Within HSE06-D3(BJ)//r2SCAN+rVV10, HfCl4 adsorbed on a full inhibitor layer of (dimethylamino)trimethylsilane (bound by SiMe3(NMe2) + H* → SiC3H9* + C2H7N; 3.3 per nm²) on Si0.5Ge0.5(100), with OH on each dimer's Si and H on its Ge, on alternate sides of the row (1.22 nm² cell) (remark: not checked against measurements; one random arrangement of the alloy) is found to have an energy change on adsorption of the intact molecule (negative if bound) of -0.43 eV. Within transition-state theory on optB88-vdW//r2SCAN+rVV10, the reaction [C6H5N]H* + MoO2Cl2 → [C6H5N]MoO2Cl* + HCl at a full inhibitor layer of aniline (bound by aniline → C6H6N* + ½ H2; 3.9 per nm²) on bare TaN(100), cubic phase, distorted (1.54 nm² surface unit cell, gas-phase pressure of 10 Pa) (remark: not checked against measurements; from a constrained structure, not a true saddle; its electronic state is in doubt; the adsorbed precursor is ionized, so this holds only at about one per cell; the ideal slab's distortion is peculiar to this cell; with estimated vibrations) is found to have a log10 of net reaction events per site per second at 250 °C, disregarding competing reactions of -16.8, a log10 of net reaction events per site per second at 400 °C, disregarding competing reactions of -13.4 and a log10 of net reaction events per site per second at 550 °C, disregarding competing reactions of -11.5. The reaction [C4H9S]* + GaCl3 → Cl* + [C4H9S]GaCl2 at a full inhibitor layer of butanethiol (bound by BuSH → C4H9S* + ½ H2; 5.6 per nm²), less one molecule per cell, on TiN (100), bare (1.78 nm² of surface per supercell) was studied in r2SCAN+rVV10 (remark: not checked against measurements; in the adsorbed product the ligand only bridges to the surface; the reference layer relaxed to a lower form), where its adsorbed-product state energy with respect to the isolated reactants equals -1.31 eV. Within rev-vdW-DF2//r2SCAN+rVV10, (tert-butylimido)tris(dimethylamido)tantalum adsorbed on a full inhibitor layer of (dimethylamino)trimethylsilane (bound by SiMe3(NMe2) → SiC5H14N* + ½ H2; 1.9 per nm²) on pristine Ru(0001) (1.57 nm² of surface per supercell) (remark: not checked against measurements) is found to have an energy change on adsorption of the intact molecule (negative if bound) of -0.66 eV. Within rev-vdW-DF2//r2SCAN+rVV10, the reaction Mo(CO)6 → Mo(CO)5* + CO at a full inhibitor layer of octylphosphonic acid (bound by OctPO3H2 + OH* → PC8H18O3* + H2O; 4.1 per nm²), less one molecule per cell, on amorphous SiO₂ surface with an OH density of 4.1 nm⁻² (1.45 nm² of surface per supercell) (remark: not checked against measurements; an unconfirmed saddle; one patch of a glass that a learned potential made; the reference layer relaxed to a lower form; the slab has a lower form) is found to have an energy of the transition state with respect to the separated reactants of 1.68 eV, a reaction barrier from the adsorbed state of 2.11 eV and a transition-state destabilization by the inhibitor (positive if raised), inhibited minus uninhibited surface at their respective best sites of 1.16 eV. HfCl4 adsorbed on a full inhibitor layer of FC6H4NH2 (bound by FC6H4NH2 + OH* → C6H5NF* + H2O; 3.3 per nm²) on amorphous HfO₂ surface with an OH density of 6.7 nm⁻² (1.19 nm² of surface per supercell) was studied in transition-state theory on rev-vdW-DF2//r2SCAN+rVV10 (remark: not checked against measurements; it binds more strongly between the inhibitors; one patch of a glass that a learned potential made; rates may be too high at low temperature; with estimated vibrations), where its Arrhenius E_des for intact molecular desorption at 250 °C equals 0.57 eV, its log10 of the molecular desorption rate constant in s⁻¹ at 150 °C equals 11.4 and its log10 of the molecular desorption rate constant in s⁻¹ at 250 °C equals 12.7. Within rev-vdW-DF2//r2SCAN+rVV10, the reaction Ru(dmpd)* + H2 → RuH* + Hdmpd on amorphous WO3 with 4.1 OH per nm² (a model of tungsten's native oxide), carrying the product of O-H* + Ru(dmpd)2 → O-Ru(dmpd)* + Hdmpd (1.46 nm² cell) (remark: not checked against measurements; a structure isn't fully relaxed; one patch of a glass that a learned potential made; the precursor's own reaction is doubtful) is found to have a ΔE_rxn (separated reactants → separated products) of 3.38 eV and a product desorption energy of 3.68 eV. Within ωB97M-V//r2SCAN+rVV10, the reaction MoOF3* + H2 → MoHOF2* + HF on amorphous Ta2O5 with 4.7 OH per nm², carrying the product of O-H* + MoOF4 → O-MoOF3* + HF (1.27 nm² cell) (remark: not checked against measurements; an unconfirmed saddle; one patch of a glass that a learned potential made; the precursor's own reaction is doubtful; the slab has a lower form) is found to have a reaction barrier from the adsorbed state of 1.38 eV and an energy of the transition state with respect to the separated reactants of 1.30 eV. Within r2SCAN+rVV10, the reaction O-H* + MoCl5 → O-MoCl4* + HCl at a full inhibitor layer of trimethoxy(propyl)silane (bound by Si(nPr)(OMe)3 + H* → SiC5H13O2* + CH4O; 2.3 per nm²), less one molecule per cell, on hydroxylated m-ZrO₂(-111) surface (4.5 bridging OH/nm²) (1.33 nm² of surface per supercell) (remark: other bonds change too) is found to have a dTS(H–Cl), reacting atoms of 1.71 Å, a dTS(Mo–O), reacting atoms of 1.72 Å, a dTS(O–H), reacting atoms of 1.09 Å and a dTS(Mo–Cl), reacting atoms of 3.37 Å. Within transition-state theory on rev-vdW-DF2//r2SCAN+rVV10, the reaction [C6H6N]* + TiBr4 → Br* + [C6H6N]TiBr3 at a full inhibitor layer of aniline (bound by aniline → C6H6N* + ½ H2; 5.4 per nm²) on bare Cu(111) (1.48 nm² cell, gas at 10 Pa) (remark: not checked against measurements; a lower path may exist; from a constrained structure, not a true saddle; with estimated vibrations) is found to have a log10(k/s⁻¹) from the adsorbed state at 400 °C of -32.7. Within transition-state theory on optB88-vdW//r2SCAN+rVV10, tetrakis(dimethylamido)hafnium adsorbed on a full inhibitor layer of phenol (bound by phenol → C6H5O* + ½ H2; 2.7 per nm²) on pristine W(110) (1.48 nm² of surface per supercell) (remark: not checked against measurements; with estimated vibrations) is found to have an Arrhenius E_des for intact molecular desorption at 250 °C of 1.07 eV, a log10 of the molecular desorption rate constant in s⁻¹ at 150 °C of 6.3, a log10 of the molecular desorption rate constant in s⁻¹ at 250 °C of 8.8 and a log10 of the molecular desorption rate constant in s⁻¹ at 350 °C of 10.4. The reaction HfCl4 → HfCl3* + Cl* at a full inhibitor layer of aniline (bound by aniline → C6H6N* + ½ H2; 3.9 per nm²), less one molecule per cell, on O-precovered Mo(110) (θ = 0.5 ML, threefold hollows, 2×1 structure) (1.82 nm² surface unit cell, gas-phase pressure of 10 Pa) was studied in transition-state theory on optB88-vdW//r2SCAN+rVV10 (remark: not checked against measurements; from a constrained structure, not a true saddle; the top may be a constrained point on the way into the layer; with estimated vibrations), where its Arrhenius activation energy of the surface reaction starting from the adsorbed state at 250 °C equals 0.51 eV, its log10(k/s⁻¹) from the adsorbed state at 250 °C equals 7.2, its log10(k_−1/s⁻¹) for the reverse step at 250 °C equals 5.1 and its log10 of the site-normalised forward rate (s⁻¹) at 250 °C, reverse step neglected equals 1.2.